Calculated properties

r²SCAN+rVV10 gives (001)-oriented polar orthorhombic Hf0.5Zr0.5O2 (space group Pca2_1) between short-circuited nitrogen-terminated TiN(111) electrodes (8 cation planes thick, ordered alloy, rock-salt TiN strained to fit the film, abrupt single-domain model, polarization counted from cubic fluorite, with 1/2 O added and 1/2 H added for each outermost cation at its top interface, polarized toward the top interface) (remark: not checked against measurements; an electrode reconstructed; an electrode reconstructed in the reference capacitor; includes any change in the interface's reconstruction) an uncorrected OH incorporation energy at the interface, relative to the stoichiometric interface and to O2 and H2 at 0 K of -3.19 eV per OH added.